Calculated properties

Crystal  System  Functional  Shortest H···S hydrogen-bond distance (adsorbate O-H donor) [angstrom]  Largest change in C-O bond length on adsorption [angstrom]  Largest change in O-H bond length on adsorption [angstrom]  Largest change in C-H bond length on adsorption [angstrom]
MeOH adsorbed on GaAs(100)-(2×2), ending in As-S pairs  coverage 0.78 per nm², intact  r2SCAN+rVV10  2.42  0.011  0.007  -0.006